First-principles data

Within PET-MAD-S 1.6 (machine-learned potential), hexagonal Te2Ti6Zn in P-62m is found to have a VRH shear modulus G of 52.21 GPa, an isotropic Young's modulus in the Voigt–Reuss–Hill (VRH) scheme of 136.5 GPa, an elastic stiffness constant C11 of 194.2 GPa, an elastic stiffness constant C12 of 93.84 GPa, an elastic stiffness constant C13 of 81.83 GPa and an elastic stiffness constant C33 of 166.3 GPa.
Within PET-OMAD-S (machine-learned potential), trigonal AgAl5 in P-3m1 is found to have a VRH shear modulus G of 36.51 GPa, an isotropic Young's modulus in the Voigt–Reuss–Hill (VRH) scheme of 96.04 GPa, an elastic stiffness constant C11 of 132.7 GPa, an elastic stiffness constant C12 of 60.33 GPa, an elastic stiffness constant C13 of 63.77 GPa and an elastic stiffness constant C33 of 138.8 GPa.
Within HSE06, orthorhombic AlAsInP in P222_1 is found to have a VRH shear modulus G of 39.51 GPa, an isotropic Young's modulus in the Voigt–Reuss–Hill (VRH) scheme of 100.4 GPa, a Poisson's ratio (Voigt–Reuss–Hill average) of 0.271, a HV (empirical estimate) of 5.965 GPa, a polycrystalline longitudinal sound velocity of 5.431 km s⁻¹ and a shear sound speed (polycrystalline) of 3.043 km s⁻¹.
Within SevenNet-0 (machine-learned potential), Mn2Co8Al3In3 in Pm is found to have a VRH shear modulus G of 40.38 GPa, an isotropic Young's modulus in the Voigt–Reuss–Hill (VRH) scheme of 111.8 GPa, a highest phonon frequency at q = 0 for the cell used in the calculation of 293.0 cm^-1, an enthalpy of mixing ΔH_mix from the R-3m end members MnCo4In3 and MnCo4Al3 of 36.13 meV/atom, a Poisson's ratio (Voigt–Reuss–Hill average) of 0.384 and a polycrystalline longitudinal sound velocity of 5.164 km s⁻¹.
orthorhombic PtSi in Pnma was studied in MACE-MPA-0 (machine-learned potential), where its VRH shear modulus G equals 66.10 GPa, its isotropic Young's modulus in the Voigt–Reuss–Hill (VRH) scheme equals 178.0 GPa, its Poisson's ratio (Voigt–Reuss–Hill average) equals 0.346, its polycrystalline longitudinal sound velocity equals 4.799 km s⁻¹, its shear sound speed (polycrystalline) equals 2.327 km s⁻¹ and its Debye temperature from elastic constants equals 314.4 K.
tetragonal K2Na2SeTe in P4mm was studied in PET-OMat-S (machine-learned potential), where its VRH shear modulus G equals 10.32 GPa, its isotropic Young's modulus in the Voigt–Reuss–Hill (VRH) scheme equals 25.97 GPa, its elastic stiffness constant C11 equals 34.39 GPa, its elastic stiffness constant C12 equals 5.16 GPa, its elastic stiffness constant C13 equals 13.05 GPa and its elastic stiffness constant C33 equals 30.00 GPa.
Ba5S4Te in Immm was studied in MACE-MPA-0 (machine-learned potential), where its VRH shear modulus G equals 23.67 GPa, its isotropic Young's modulus in the Voigt–Reuss–Hill (VRH) scheme equals 59.47 GPa, its highest phonon frequency at q = 0 for the cell used in the calculation equals 222.6 cm^-1, its Poisson's ratio (Voigt–Reuss–Hill average) equals 0.256, its polycrystalline longitudinal sound velocity equals 4.065 km s⁻¹ and its shear sound speed (polycrystalline) equals 2.327 km s⁻¹.
LuCuCoAsP in C2221 was studied in SevenNet-l3i5 (machine-learned potential) (remark: doubtful: it relaxed to a cell whose proportions differ from the given one's by over 8%), where its VRH shear modulus G equals 19.36 GPa, its isotropic Young's modulus in the Voigt–Reuss–Hill (VRH) scheme equals 54.62 GPa, its highest phonon frequency at q = 0 for the cell used in the calculation equals 344.1 cm^-1, its enthalpy of mixing ΔH_mix from the I-4m2 end members LuCuCoP2 and LuCuCoAs2 equals -4.759 meV/atom, its Poisson's ratio (Voigt–Reuss–Hill average) equals 0.411 and its polycrystalline longitudinal sound velocity equals 3.802 km s⁻¹.
tetragonal HgMgP4PbSi in I-4 was studied in PET-OMAD-S+D3(BJ) (machine-learned potential), where its VRH shear modulus G equals 26.37 GPa, its isotropic Young's modulus in the Voigt–Reuss–Hill (VRH) scheme equals 70.29 GPa, its elastic stiffness constant C11 equals 90.79 GPa, its elastic stiffness constant C12 equals 58.65 GPa, its elastic stiffness constant C13 equals 59.42 GPa and its elastic stiffness constant C33 equals 94.36 GPa.
Within MACE-MPA-0 (machine-learned potential), hexagonal Hf3MnSc3SeTe in P-6 is found to have a VRH shear modulus G of 36.80 GPa, an isotropic Young's modulus in the Voigt–Reuss–Hill (VRH) scheme of 95.41 GPa, a highest phonon frequency at q = 0 for the cell used in the calculation of 186.6 cm^-1, an enthalpy of mixing ΔH_mix from the P-62m end members Sc3Hf3MnTe2 and Sc3Hf3MnSe2 of 10.43 meV/atom, a Poisson's ratio (Voigt–Reuss–Hill average) of 0.296 and a polycrystalline longitudinal sound velocity of 3.903 km s⁻¹.
Within HSE06, tetragonal AlCs2H5 in P4/mmm is found to have a VRH shear modulus G of 14.36 GPa, an isotropic Young's modulus in the Voigt–Reuss–Hill (VRH) scheme of 34.26 GPa, an elastic stiffness constant C11 of 40.54 GPa, an elastic stiffness constant C12 of 0.32 GPa, an elastic stiffness constant C13 of 10.22 GPa and an elastic stiffness constant C33 of 47.85 GPa.
monoclinic Ge6S3Se2Te in Cm was studied in MACE-MPA-0 (machine-learned potential), where its VRH shear modulus G equals 15.50 GPa, its isotropic Young's modulus in the Voigt–Reuss–Hill (VRH) scheme equals 37.52 GPa and its Poisson's ratio (Voigt–Reuss–Hill average) equals 0.210.
Within PET-OMat-S+D3(BJ) (machine-learned potential), monoclinic CoCu4S7Si2 in C2 (remark: not the ground state) is found to have a VRH shear modulus G of 33.09 GPa, an isotropic Young's modulus in the Voigt–Reuss–Hill (VRH) scheme of 88.15 GPa, a Poisson's ratio (Voigt–Reuss–Hill average) of 0.332, a polycrystalline longitudinal sound velocity of 5.653 km s⁻¹, a shear sound speed (polycrystalline) of 2.835 km s⁻¹ and a Debye temperature from elastic constants of 367.4 K.
Fe6Co2Pt in Immm was studied in PET-OMat-S (machine-learned potential), where its VRH shear modulus G equals 76.20 GPa, its isotropic Young's modulus in the Voigt–Reuss–Hill (VRH) scheme equals 200.0 GPa, its highest phonon frequency at q = 0 for the cell used in the calculation equals 317.0 cm^-1, its Poisson's ratio (Voigt–Reuss–Hill average) equals 0.312, its polycrystalline longitudinal sound velocity equals 5.342 km s⁻¹ and its shear sound speed (polycrystalline) equals 2.791 km s⁻¹.
SrCaAg in I4mm was studied in PET-OMat-S (machine-learned potential), where its VRH shear modulus G equals 11.41 GPa, its isotropic Young's modulus in the Voigt–Reuss–Hill (VRH) scheme equals 29.15 GPa, its elastic stiffness constant C11 equals 39.83 GPa, its elastic stiffness constant C12 equals 12.96 GPa, its elastic stiffness constant C13 equals 14.43 GPa and its elastic stiffness constant C33 equals 33.81 GPa.
Y3Sc3AsS5 in Cm was studied in PET-MAD-S 1.6 (machine-learned potential), where its VRH shear modulus G equals 49.81 GPa, its isotropic Young's modulus in the Voigt–Reuss–Hill (VRH) scheme equals 126.1 GPa, its highest phonon frequency at q = 0 for the cell used in the calculation equals 306.5 cm^-1, its enthalpy of mixing ΔH_mix from the C2/m end members Sc6AsS5 and Y6AsS5 equals 19.55 meV/atom, its Poisson's ratio (Voigt–Reuss–Hill average) equals 0.266 and its polycrystalline longitudinal sound velocity equals 5.950 km s⁻¹.